compound; symmetry; theory; remark; mixing energy relative to InP and InN in the F-43m structure [meV per atom]
In4PN3; #215; DFT-LDA; doubtful: it includes the strain energy of another functional's geometry; 129.8